Simulation summary

Q: What does DFT-LDA give for CdHg2Zn5Te8 in Pm?
A: The ⟨d⟩ from the Te site to its 4 NNs is 2.674 Å.

Q: What does r²SCAN give for monoclinic NaHTeO4 in P2_1/c?
A: The ⟨d⟩ from the Te site to its 4 NNs is 1.834 Å.

Task: estimate the PBE+D3(BJ) result for monoclinic TeCrO6 in Pm.
Answer: ⟨d⟩ from the Te site to its 4 NNs 1.902 Å

Task: estimate the GGA-PBE result for monoclinic AgCuGeTe3 in Cm.
Answer: ⟨d⟩ from the Te site to its 4 NNs 2.687 Å

Q: What does r²SCAN give for HgZn5Te6 in Pm?
A: The ⟨d⟩ from the Te site to its 4 NNs is 2.682 Å.